Relaxed structures from a DFT study of the reaction HCOOH* → CHOH* + O* on Mo(321) precovered with 9.0 CO per nm²

They can include metastable forms and reference structures, such as a clean host or a free molecule. Learned potentials proposed many of the starting structures, and made any amorphous part.

A slab (C10Mo66O10), relaxed in rev-vdW-DF2 with the first 30 atoms held:
86
Lattice="9.9571 0 0 -1.9914 11.1768 0 0 0 25" pbc="T T F"
Mo 0 0 6
Mo 7.966 1.863 6
Mo 5.974 3.726 6
Mo 3.983 5.588 6
Mo 1.991 7.451 6
Mo 0 9.314 6
Mo 2.987 0.532 6.841
Mo 0.996 2.395 6.841
Mo 8.961 4.258 6.841
Mo 6.97 6.121 6.841
Mo 4.978 7.983 6.841
Mo 2.987 9.846 6.841
Mo 5.974 1.065 7.683
Mo 3.983 2.927 7.683
Mo 1.991 4.79 7.683
Mo 0 6.653 7.683
Mo 7.966 8.516 7.683
Mo 5.974 10.379 7.683
Mo 8.961 1.597 8.525
Mo 6.97 3.46 8.525
Mo 4.978 5.322 8.525
Mo 2.987 7.185 8.525
Mo 0.996 9.048 8.525
Mo -0.996 10.911 8.525
Mo 3.983 0.266 9.366
Mo 1.991 2.129 9.366
Mo 0 3.992 9.366
Mo 7.966 5.854 9.366
Mo 5.974 7.717 9.366
Mo 3.983 9.58 9.366
Mo 6.992 0.777 10.206
Mo 4.985 2.664 10.216
Mo 2.997 4.527 10.178
Mo 0.964 6.395 10.154
Mo -0.991 8.24 10.219
Mo 6.986 10.107 10.197
Mo 8.008 3.19 11.014
Mo 4.011 6.903 11.011
Mo 0.053 1.324 11.072
Mo 6.013 5.062 11.1
Mo 2.014 8.774 11.068
Mo 0.047 10.637 11.069
Mo 3.026 1.841 11.904
Mo 1.06 3.707 11.873
Mo -0.95 5.579 11.927
Mo 6.964 7.435 11.889
Mo 4.974 9.245 11.916
Mo 3.004 11.175 11.931
Mo 1.973 6.146 12.598
Mo 7.989 0.46 12.689
Mo 6.035 2.361 12.687
Mo 8.029 9.776 12.706
Mo 3.991 4.25 12.757
Mo 0.03 7.96 12.769
Mo 3.017 8.538 13.51
Mo 1.091 10.352 13.519
Mo 1.006 0.999 13.581
Mo 8.985 2.911 13.605
Mo 6.913 4.718 13.569
Mo 4.839 6.613 13.781
Mo 1.97 3.538 14.259
Mo 0.021 5.389 14.347
Mo 4.1 11.051 14.325
C 2.944 5.811 14.391
Mo 7.954 7.11 14.414
Mo 5.996 9.135 14.425
Mo 3.943 1.799 14.452
C 7.504 1.824 14.542
C 5.288 3.699 14.466
C 7.54 10.597 14.639
O 0.145 0.183 15.444
C -0.099 3.066 15.431
O 2.159 5.368 15.386
C 3.374 0.225 15.536
O 6.979 1.387 15.595
O 4.909 3.266 15.617
C 5.06 6.906 15.779
C 7.861 5.682 15.85
O 0.994 10.335 15.94
C 8.333 8.258 16.063
C 5.414 9.8 16.238
O 0.23 3.05 16.568
O 7.762 5.02 16.809
O 5.022 6.839 16.938
O -1.354 8.769 17.062
O 5.169 10.086 17.335
